Computed values

Al$_{4}$C$_{2}$SSe (space group I$\bar{4}$), under +1.8% shear between [100] and [001] / PBEsol / static relative permittivity 11.3
Ca$_{4}$Ba$_{2}$Se$_{5}$S (space group C2) / r2SCAN / static relative permittivity 15.3
ScLiK$_{2}$I$_{2}$Br$_{4}$ (space group I4/m) / PBEsol / static relative permittivity 12.0
Cu$_{2}$ScLuO$_{4}$ (space group P$\bar{3}$m1) / r2SCAN / static relative permittivity 12.2